formula  case  functional  remark  0 K thermochemical threshold energy [eV]
dipolar dissociation (DD) channel e⁻ + SiOClBr → Br⁻ + [SiOCl]⁺ + e⁻ (gas phase)  -  r²SCAN-D4//ωB97X-D3(BJ)  not checked against measurements  9.66
the gas-phase dissociative electron attachment e⁻ + Ga(NH2)3 → Ga(NH2)2⁻ + NH2  -  ωB97M-V//ωB97X-D3(BJ)  not checked against measurements  2.35
the gas-phase dissociative ionization e⁻ + IrCp(C4H6) → IrCp⁺ + 1,3-C4H6 + 2 e⁻  ligand: butadiene  ωB97M-V//ωB97X-D3(BJ)  not checked against measurements  11.04
Mn⁺ formation with allyl radical loss by electron impact in the gas phase (e + Mn(C3H5) → Mn⁺ + C3H5 + 2e)  -  CCSD(T)//ωB97X-D3(BJ)  not checked against measurements  8.51
gas-phase dissociative electron attachment e⁻ + SiMe2 → SiMe + CH3⁻  -  CCSD(T)//ωB97X-D3(BJ)  not checked against measurements  3.08
dissociative electron ionisation of an isolated CHFBr molecule into CHBr⁺, atomic fluorine and 2 outgoing electrons  -  r²SCAN-D4//ωB97X-D3(BJ)  not checked against measurements  13.90
gas-phase dissociative attachment (e + Zn(SiH3)2 → SiH3⁻ + Zn(SiH3))  -  B2GP-PLYP-D3(BJ)//ωB97X-D3(BJ)  not checked against measurements  1.54
C2H5 + I⁻ channel of DEA to gaseous C2H5I  parent molecule: iodoethane  PBE0-D3(BJ)//ωB97X-D3(BJ)  not checked against measurements  -0.64
the gas-phase dissociative electron attachment e⁻ + InF(OH) → In(OH)⁻ + F  -  PBE0-D3(BJ)//ωB97X-D3(BJ)  not checked against measurements  2.68
gas-phase dissociative ionization e⁻ + Hdmamp → CH2NMe2⁺ + (CH3)2COH + 2 e⁻  parent molecule: 1-dimethylamino-2-methyl-2-propanol  ωB97M-V//ωB97X-D3(BJ)  -  8.74
gas-phase dissociative electron attachment e⁻ + AsH2(NMe2) → AsH(NMe2)⁻ + H  -  PBE0-D3(BJ)//ωB97X-D3(BJ)  not checked against measurements  1.90
the gas-phase dissociative ionization e⁻ + LaCp3 → LaCp2 + Cp⁺ + 2 e⁻  -  r²SCAN-D4//ωB97X-D3(BJ)  not checked against measurements  12.16
the gas-phase dissociative electron attachment e⁻ + EtCpH → C5H5 (SMILES [C]1=CC=CC1) + C2H5⁻  parent molecule: 1-ethylcyclopentadiene  r²SCAN-D4//ωB97X-D3(BJ)  not checked against measurements  4.60
gas-phase dissociative electron attachment e⁻ + SiF2(OiPr) → SiF(OiPr) + F⁻  -  B2GP-PLYP-D3(BJ)//ωB97X-D3(BJ)  not checked against measurements  1.15
neutral loss of SH on electron ionization of gaseous SeCl(SH) (products: SeCl⁺ + SH + 2 e⁻)  -  B2GP-PLYP-D3(BJ)//ωB97X-D3(BJ)  not checked against measurements  11.60
gas-phase dissociative ionization e⁻ + WMe3 → WMe2 + CH3⁺ + 2 e⁻  -  r²SCAN-D4//ωB97X-D3(BJ)  not checked against measurements  13.02
gas-phase ion-pair formation e⁻ + ZrCl3(dmp) → ZrCl2(dmp)⁺ + Cl⁻ + e⁻  dmp: 3-dimethylaminopropyl  B2GP-PLYP-D3(BJ)//ωB97X-D3(BJ)  not checked against measurements  7.00
the gas-phase dissociative ionization e⁻ + Se(OH)(OiPr) → Se(OiPr)⁺ + OH + 2 e⁻  -  B2GP-PLYP-D3(BJ)//ωB97X-D3(BJ)  not checked against measurements  11.08
the gas-phase dissociative ionization e⁻ + SnMe3 → SnMe2⁺ + CH3 + 2 e⁻  -  ωB97M-V//ωB97X-D3(BJ)  not checked against measurements  9.32
dipolar dissociation (DD) channel e⁻ + AlCl3(PH3) → Cl⁻ + [AlCl2(PH3)]⁺ + e⁻ (gas phase)  -  CCSD(T)//ωB97X-D3(BJ)  not checked against measurements  7.93
the gas-phase dissociative ionization e⁻ + PtOF2 → PtOF + F⁺ + 2 e⁻  -  ωB97M-V//ωB97X-D3(BJ)  not checked against measurements; a ground state's spin is unsure  19.96
Pt–S bond scission on electron attachment to gas-phase PtS giving Pt⁻ and neutral S  -  CCSD(T)//ωB97X-D3(BJ)  not checked against measurements; includes a large, rough spin-orbit shift  1.87
dipolar dissociation (DD) channel e⁻ + GeBrI → I⁻ + [GeBr]⁺ + e⁻ (gas phase)  -  r²SCAN-D4//ωB97X-D3(BJ)  not checked against measurements  7.19
dissociative electron ionisation of an isolated AlHCl2 molecule into AlHCl⁺, atomic chlorine and 2 outgoing electrons  -  PBE0-D3(BJ)//ωB97X-D3(BJ)  not checked against measurements  12.46